## K3CeF8 in Pm-3m
r2SCAN results
spectral width of the transmission window above the plasmon: 0.00 eV